* amorphous InGaZnO4, In atom (neighbours O at 2.06, 2.09, 2.11, 2.17 and 2.18 Å; nearest metal Ga at 2.91 Å; 2.55 Å from the defect) at interstitial H (charge +1; as a hydroxyl; nearest metals In at 2.6 Å, In at 2.6 Å, In at 2.8 Å, Ga at 3.3 Å and In at 3.3 Å): r2SCAN ΔSCF (remark: not checked against measurements; a learned potential made the glass; without the cell's charged background, about 0.2 eV higher per unit of positive charge) XPS chemical shift ΔE_b of the In 3d level relative to its mean in the defect-free film 0.09 eV
* hydrogen interstitial (H_i) in the vicinity of the monolayer WSe2/a-HfO2 interface, 0.4 Å into the monolayer WSe2 from interface 1, bonded to 1 O at charge +1, bonded to 1 Hf at charge -1: HSE06+D3(BJ) (remark: one site in one model; one charge is only metastable; its depth differs with its charge; this method missed its lab check; includes rebonding) vertical level above valence band of monolayer WSe2 (charge 0 to +1) 0.15 eV, E(q = +1, geometry of q = 0) − E(q = +1, relaxed geometry) 2.64 eV, ΔQ (+1/0) 15.6 amu^½ Å
* m-HfO2 (011) slab in vacuum (P21/c, 5 cation layers), uncovered surfaces: one-shot HSE06 on r2SCAN+rVV10 orbitals and geometries (remark: not checked against measurements; the k-mesh can miss a band edge) IP (surface with the higher vacuum level) 7.34 eV, ionization energy of the surface with the lower vacuum level 6.76 eV, E_vac − E_CBM at the surface with the higher vacuum level 2.18 eV, electron affinity E_ea of the termination with the lower vacuum energy 1.59 eV, calculated E_gap (counting any surface states) 5.16 eV
* clean TiN(100), reaction EtOH → C2H5O* + H* (by C-H scission, with the H going to the surface's N; EtOH = ethanol), 1.16 nm² of surface per supercell: optB88-vdW//r2SCAN+rVV10 (remark: not checked against measurements) reaction energy before product desorption, relative to the separated reactants 0.28 eV
* CFClI⁺ + H + 2e⁻ channel in electron ionization of gaseous CHFClI: B2GP-PLYP-D3(BJ)//ωB97X-D3(BJ) (remark: this method's mean absolute error is over its lab check's limit) thermodynamic threshold energy at 0 K 11.82 eV
* gas-phase reaction WF6 → WF5 + F: a collision-limit estimate on CCSD(T)//PBE0-D3(BJ) with Lindemann falloff (remark: not checked against measurements) upper bound on the rate constant as log10(k/s⁻¹), 300 °C, 100 Pa N2 -25.7
* polar orthorhombic (Pca2_1) HfO2, Al on 12.5% of cation sites, Ge on 6.25% of cation sites, compensating O vacancies on 3.12% of O sites, cell and ions relaxed to zero stress, single Hf26Al4Ge2O62 SQS cell: HSE06 (remark: not checked against measurements; the polar phase is strongly distorted) calculated E_gap (counting any defect levels) 5.49 eV
* Mo(110), with half a layer of O in threefold hollows (2×1), O atom (in C4H10AlO; bonded to C and Al, and to Mo of the surface) of reacted AlMe2(OiPr) (split into C4H10AlO (on Mo and O) and CH3 (on Mo)), coverage 0.89 per nm²: PBEsol ΔSCF on r2SCAN+rVV10 geometries (remark: its lab check passed, but had no case like this; other products may be lower) O 1s core-level binding energy relative to E_F (calibrated against one experimental peak) 531.81 eV
* YReB4 (space group Pbam), r2SCAN structure, axes c < a < b: HSE06 + Boltzmann transport with a constant relaxation time (remark: the same calculation in r2SCAN missed its lab check on Hall coefficients for a constant mean free path; the mean Hall coefficient's sign depends on the scattering that is assumed) ordinary R_H at 295 K (H ∥ a, low-field limit, negative if electron-like) -1.77 ×10⁻¹⁰ m³/C, ordinary R_H (B ∥ b, B → 0, 295 K) 4.82 ×10⁻¹⁰ m³/C, low-field ordinary R_H (295 K, H ∥ c) -2.12 ×10⁻¹⁰ m³/C, direction-averaged ordinary low-field Hall coefficient R_H at 295 K (negative for electrons) 0.309 ×10⁻¹⁰ m³/C
* an isolated pair of neutral Cl and Ti atoms, lowest electronic state found, classical scattering by the repulsive part of the potential, Ti striking Cl at rest, by laboratory energy: scalar-relativistic r2SCAN (remark: not checked against measurements) elastic stopping cross section at 235 eV 377 eV Å², elastic stopping cross section at 705 eV 665 eV Å², elastic stopping cross section at 2350 eV 1050 eV Å², elastic stopping cross section at 7051 eV 1400 eV Å²
* alpha-Al2O3 (space group R-3c), P on Al's site, net spin 0 μB at charge -2 and 1 μB at charge -3: HSE06 (remark: one charge is never the lowest (negative U); such energies were too low in their lab check) vertical absorption energy for exciting an electron from the defect at charge -3 to the conduction band 2.99 eV, vertical emission energy for radiative capture of a hole by the defect in charge state -3 5.12 eV
* α-quartz SiO2 (space group #154), interstitial hydrogen atom neighboring an oxygen vacancy (H_i–V_O), C1 geometry, q = +1: PBEsol at r2SCAN's lattice (remark: further local modes may be missing) H–Si bond length at the defect 1.480 Å